Interstitial Tc in diamond cubic Si in Fd-3m (charge -1, spin 1, about Td symmetry, nucleus: Si with 4 Si at 2.35 to 2.36 Å, 5.93 Å from the atom with the most spin, mean of 12 alike) was studied in DD-PBE0 on HSE06 geometries (remark: sensitive to the k-mesh), where its net spin on the atom (in its Voronoi cell) equals 0.011 electrons.